Simulation summary

At the HSE level, monoclinic Sr₃Ca₃HfO₈ (#12) (+2% uniaxial strain along [001]) shows a unit cell dimension a of 9.927 Å, a unit cell dimension b of 9.807 Å, a unit cell dimension c of 7.042 Å, a ρ of 4.728 g cm⁻³, a mean nearest-neighbour (NN) spacing of 2.289 Å and a shortest Hf nearest-neighbour distance of 2.091 Å.
According to PET-OMat-S (machine-learned potential), hexagonal NiAgPd₃Al (#187) has a lowest zone-centre optic mode frequency (negative when imaginary) of -72.33 cm^-1.